According to PBEsol, rhombohedral BiAlO3 (R3c) has an electron effective mass of 0.41 m_e.
At the PBEsol level, HfSi2N4 (Imma) shows an electron effective mass of 0.35 m_e.
According to PBE, GeSi2N4 (Pm) has an electron effective mass of 0.40 m_e.
According to PBEsol, BaBeSe2 (P3m1) has an electron effective mass of 0.22 m_e.